First-principles data

α-quartz SiO2 in P3221, N on O's site next to interstitial Cu, charge -1, spin 1/2, about C1 symmetry, nucleus: O with 2 Si at 1.60 to 1.74 Å and 1 Cu at 2.36 Å, 2.36 Å from the atom with the most spin | DD-PBE0 on HSE06 geometries (remark: this charge is never the stable one) | isotropic ¹⁷O hyperfine coupling a: -169 MHz | axial ¹⁷O hyperfine coupling b (A∥ = a + 2b): -26.2 MHz | quadrupole coupling eQVzz/h of ¹⁷O: -4.48 MHz | net spin on the atom (in its Voronoi cell): 0.165 electrons
ordered Hf0.5Zr0.5O2 in Pc, No. 7, point defect N_i, polar orthorhombic phase, Hf and Zr in alternate (001) planes, charge -2, spin 1/2, about C1 symmetry, nucleus: O with 2 Zr at 2.03 to 2.61 Å and 2 Hf at 2.08 to 2.15 Å, 2.55 Å from the atom with the most spin | DD-PBE0 on HSE06 geometries (remark: this charge is never the stable one) | isotropic ¹⁷O hyperfine coupling a: -11.3 MHz | axial ¹⁷O hyperfine coupling b (A∥ = a + 2b): -4.07 MHz | net spin on the atom (in its Voronoi cell): 0.024 electrons
monoclinic ZrO2 in P2_1/c, No. 14, point defect Cl_O, charge 0, spin 1/2, on the O site with 3 Zr at a mean 2.09 Å, about C1 symmetry, nucleus: O with 4 Zr at 2.10 to 2.30 Å, 2.1 Å from the atom with the most spin | DD-PBE0 on HSE06 geometries | isotropic ¹⁷O hyperfine coupling a: 1.54 MHz | axial ¹⁷O hyperfine coupling b (A∥ = a + 2b): -6.65 MHz | quadrupole coupling eQVzz/h of ¹⁷O: -0.43 MHz | net spin on the atom (in its Voronoi cell): 0.071 electrons
c-In2O3, C_O-V_O, charge +1, spin 1/2, about C1 symmetry, nucleus: O with 4 In at 2.15 to 2.30 Å, 2.95 Å from the atom with the most spin | HSE06 hybrid DFT (remark: this charge is never the stable one) | isotropic ¹⁷O hyperfine coupling a: -25.5 MHz | axial ¹⁷O hyperfine coupling b (A∥ = a + 2b): -8.50 MHz | quadrupole coupling eQVzz/h of ¹⁷O: 3.10 MHz | field-gradient asymmetry η: 0.34 | net spin on the atom (in its Voronoi cell): 0.047 electrons | net s spin on the atom (in its PAW sphere): 0.003 electrons
monoclinic HfO2, point defect Ni_i, charge +3, spin 1/2, about C1 symmetry, nucleus: O with 1 Ni at 1.83 Å and 3 Hf at 2.18 to 2.22 Å, 1.83 Å from the atom with the most spin, the lower in isotropic coupling's size of 2 such | r2SCAN on HSE06 geometries (remark: in a test radical the isotropic part was over 25% off the all-electron value) | isotropic ¹⁷O hyperfine coupling a: -3.29 MHz | axial ¹⁷O hyperfine coupling b (A∥ = a + 2b): 4.48 MHz
anatase TiO2 in I41/amd, Fe on Ti's site, charge +2, spin 2, about Cs symmetry, nucleus: O with 3 Ti at 1.91 to 2.00 Å, 4.28 Å from the atom with the most spin, mean of 2 alike | DD-PBE0 on HSE06 geometries (remark: a lower, rearranged state exists) | isotropic ¹⁷O hyperfine coupling a: -1.56 MHz | axial ¹⁷O hyperfine coupling b (A∥ = a + 2b): -1.49 MHz | quadrupole coupling eQVzz/h of ¹⁷O: -1.06 MHz | net spin on the atom (in its Voronoi cell): 0.032 electrons
monoclinic Ga2O3, point defect Ga_i, charge +2, spin 1/2, about Cs symmetry, nucleus: O with 4 Ga at 1.90 to 2.12 Å, 1.9 Å from the atom with the most spin, mean of 2 alike | r2SCAN on HSE06 geometries (remark: this charge is never the stable one; in a test radical the isotropic part was over 25% off the all-electron value) | isotropic ¹⁷O hyperfine coupling a: -76.8 MHz | axial ¹⁷O hyperfine coupling b (A∥ = a + 2b): -9.56 MHz
α-Al2O3, point defect O_i, charge +2, spin 1, about C1 symmetry, nucleus: O with 4 Al at 1.87 to 2.02 Å, 2.19 Å from the atom with the most spin | HSE06 hybrid DFT (remark: a lower, rearranged state exists; the ground state is unsure) | isotropic ¹⁷O hyperfine coupling a: -14.3 MHz | axial ¹⁷O hyperfine coupling b (A∥ = a + 2b): -15.5 MHz | quadrupole coupling eQVzz/h of ¹⁷O: -1.16 MHz | field-gradient asymmetry η: 0.72 | net spin on the atom (in its Voronoi cell): 0.176 electrons | net s spin on the atom (in its PAW sphere): 0.005 electrons
ZnO, point defect C_O, charge 0, spin 1, about C1 symmetry, nucleus: O with 4 Zn at 1.97 to 2.00 Å, 3.18 Å from the atom with the most spin, mean of 2 alike | DD-PBE0 on HSE06 geometries | isotropic ¹⁷O hyperfine coupling a: -10.4 MHz | axial ¹⁷O hyperfine coupling b (A∥ = a + 2b): -3.57 MHz | net spin on the atom (in its Voronoi cell): 0.042 electrons
Si2N2O in Cmc2_1, No. 36, point defect Ti_Si, charge -2, spin 1, about C1 symmetry, nucleus: O with 1 Si at 1.57 Å and 1 Ti at 1.91 Å, 1.91 Å from the atom with the most spin | HSE06 hybrid DFT (remark: this charge is never the stable one; the ground state is unsure) | isotropic ¹⁷O hyperfine coupling a: 4.72 MHz | axial ¹⁷O hyperfine coupling b (A∥ = a + 2b): 0.49 MHz | quadrupole coupling eQVzz/h of ¹⁷O: -2.46 MHz | field-gradient asymmetry η: 0.46 | net spin on the atom (in its Voronoi cell): 0.035 electrons | net s spin on the atom (in its PAW sphere): -0.001 electrons
InGaZnO4 in P2/m, No. 10, point defect Fe_Ga, Ga and Zn ordered in rows, charge +1, spin 2, about Cs symmetry, nucleus: O with 1 Fe at 1.89 Å, 1 Ga at 1.92 Å and 1 Zn at 2.02 Å, 1.89 Å from the atom with the most spin, mean of 2 alike | DD-PBE0 on HSE06 geometries | isotropic ¹⁷O hyperfine coupling a: -13.3 MHz | axial ¹⁷O hyperfine coupling b (A∥ = a + 2b): -1.69 MHz | quadrupole coupling eQVzz/h of ¹⁷O: 5.09 MHz | net spin on the atom (in its Voronoi cell): 0.130 electrons
MgO, V_O-V_O, charge +1, spin 1/2, about D2h symmetry, nucleus: O with 6 Mg at 2.09 to 2.13 Å, 2.09 Å from the atom with the most spin, mean of 2 alike | DD-PBE0 on HSE06 geometries | isotropic ¹⁷O hyperfine coupling a: -12.2 MHz | axial ¹⁷O hyperfine coupling b (A∥ = a + 2b): -2.40 MHz | quadrupole coupling eQVzz/h of ¹⁷O: -0.41 MHz | net spin on the atom (in its Voronoi cell): 0.016 electrons